DFT results

Crystal, Space group, Case, Functional, Electron affinity [eV]
antiperovskite Ca3SnO, Pm-3m, "(210) surface, ending in CaSn over Ca2O, from the bulk band edges", DFT-HSE06, 2.8
rhombohedral CaZn3C4O12 (11-23) surface, R32, "outermost layer O, subsurface 2 O and C, from the bulk band edges", DFT-HSE06, 1.7
stannite CdAg2GeSe4 (103) surface, -, "outermost layer Se, subsurface Ge, from the bulk band edges", DFT-HSE06, 5.0
orthorhombic YLaO3 (101) surface, Ibca, "outermost layer YO2, subsurface O, from the bulk band edges", DFT-HSE06, 0.1
half-Heusler IrTiSb (100) surface, -, "outermost layer half a layer of Ir, subsurface TiSb, from the bulk band edges", DFT-r2SCAN, 3.5
tetragonal GaInN2 (101) surface, I-42d, "outermost layer half a layer of N, subsurface In, from the bulk band edges", DFT-r2SCAN, 3.9
cubic Mn3SrTl4F12 (310) surface, Im-3m, "outermost layer 2 F (out of 3 F), subsurface Tl2Mn2F2, from the bulk band edges", r2SCAN+U, 2.4
Ba3Fe2O6, I4/mmm, "(101) surface, ending in FeO over O, from the bulk band edges", r2SCAN+U, 2.4
antiferroelectric NaCN (111) surface, -, "outermost layer N, subsurface Na, from the bulk band edges", DFT-r2SCAN, 1.4
Sr7CaPt2O12, R32, "(02-21) surface, ending in O (out of Sr2O2) over O and Sr, from the bulk band edges", DFT-r2SCAN, 1.7
α-Ta2SrO6 (010) surface, -, "outermost layer half a layer of SrO2, subsurface O, from the bulk band edges", DFT-HSE06, 2.5
Mg4Se3S, Pmn21, "(110) surface, ending in MgS over MgSe, from the bulk band edges", DFT-HSE06, 2.9
Li3TaO4, Pmn21, "(230) surface, ending in LiO (out of Li3TaO4) over Li2TaO3 (out of Li3TaO4) and Li3TaO4, from the bulk band edges", DFT-HSE06, 0.6
orthorhombic BaZnC2N4 (100) surface, Pbca, "outermost layer Zn, subsurface N, from the bulk band edges", DFT-r2SCAN, 1.1
triclinic Nb8Li7O24 (001) surface, P1, "outermost layer O, subsurface O, O and 2 Nb, from the bulk band edges", DFT-r2SCAN, 6.3
NaMnF4, P21/c, "(001) surface, ending in F over F and NaMn, from the bulk band edges", DFT-HSE06, 4.3
orthorhombic SnAg2SiTe4 (110) surface, Fmm2, "outermost layer Te, subsurface Te and Ag2SnSi, from the bulk band edges", r2SCAN+rVV10, 4.5
RbVO3, Pbcm, "(100) surface, ending in Rb over O, from the bulk band edges", DFT-r2SCAN, 1.9
calcite-type VBO3, R-3c, "(01-18) surface, ending in O over VBO, from the bulk band edges", r2SCAN+U, 4.5
rhombohedral GaAuO2 (11-20) surface, R-3m, "outermost layer GaAuO2, subsurface GaAuO2, from the bulk band edges", DFT-r2SCAN, 4.5
cubic NiRbF3 (210) surface, -, "outermost layer half a layer of RbF, subsurface NiF2, from the bulk band edges", r2SCAN+U, 1.7
monoclinic CsI4 (100) surface, P21/c, "outermost layer half a layer of I, subsurface half a layer of I and I, from the bulk band edges", DFT-HSE06, 4.0
elpasolite YNaCs2Cl6 (100) surface, -, "outermost layer half a layer of Cs2Cl2, subsurface NaYCl4, from the bulk band edges", DFT-HSE06, 0.5
tilasite (CaMgAsO4F), -, "(110) slab, outermost layer O, subsurface CaAsO, from the bulk band edges", DFT-r2SCAN, 2.7